At the r2SCAN meta-GGA level, VFe2Ni5 (space group Fmm2) shows an orbital-resolved DOS at EF for V 3d (eV⁻¹ per V atom) of 1.11, an orbital-resolved DOS at EF for Fe 3d (eV⁻¹ per Fe atom) of 0.58 and an orbital-resolved DOS at EF for Ni 3d (eV⁻¹ per Ni atom) of 0.61.